Calculations on a tin-for-hafnium substitution (Sn_Hf) in monoclinic HfO2 (space group P21/c, monoclinic) (neutral) with HSE06 hybrid DFT yield a Sn–O distance (4th nearest O atom) of 2.11 Å, a k_stretch(Sn–O) for the 4th nearest O of 5.0 eV/Å², a Sn–O distance (5th nearest O atom) of 2.13 Å, a k_stretch(Sn–O) for the 5th nearest O of 4.2 eV/Å², a Sn–O distance (6th nearest O atom) of 2.19 Å and a k_stretch(Sn–O) for the 6th nearest O of 1.1 eV/Å².